DFT results

According to DFT-r2SCAN, ordered AgAl0.5In0.5Se0.5S1.5 in P1 has an electron effective mass of 0.18 electron masses.